First-principles data

amorphous SiO2 with 4.1 OH per nm², reaction O-[C3H9Si]* + MoO2Cl2 → O-MoO2Cl* + [C3H9Si]Cl at a full inhibitor layer of (dimethylamino)trimethylsilane (bound by SiMe3(NMe2) + H* → SiC3H9* + C2H7N; 2.8 per nm²), less one molecule per cell,, 1.45 nm² cell, gas at 10 Pa; transition-state theory on HSE06-D3(BJ)//r²SCAN+rVV10 (remark: not checked against measurements; one patch of a glass that a learned potential made; the slab has a lower form; with estimated vibrations); log10 of the rate constant of the reaction from the adsorbed state in s⁻¹ (400 °C): 1.3
a-Si₃N₄ with 4.3 NH₂/nm² and 4.3 NH/nm², reaction [C5H7O2]* + HfCp(NMe2)3 → NMe2* + [C5H7O2]Hf(C5H5)(NMe2)2 (HfCp(NMe2)3 = (cyclopentadienyl)tris(dimethylamido)hafnium) at a full inhibitor layer of acetylacetone (enol) (bound by Hacac + NH2* → C5H7O2* + NH3; 3.4 per nm²), less one molecule per cell,, A = 1.16 nm², P = 10 Pa; transition-state theory on HSE06-D3(BJ)//r²SCAN+rVV10 (remark: not checked against measurements; from a constrained structure, not a true saddle; its edge-sharing tetrahedra may be unusually reactive; one patch of a glass that a learned potential made; the slab has a lower form; with estimated vibrations); log10 of the rate constant of the reaction from the adsorbed state in s⁻¹ (250 °C): -32.8